Computed values

HSE06 run on O vacancy plus F close to the interface between monoclinic-phase HfO2(001) and amorphous SiO2, in the amorphous SiO2, 6.2 Å away from interface 1 (remark: one site in one model; a metastable level; this method missed its lab check) finished: transition level above valence band of monoclinic HfO2 (+1/0) = 4.60 eV, transition level above valence band of monoclinic HfO2 (0/-1) = 4.28 eV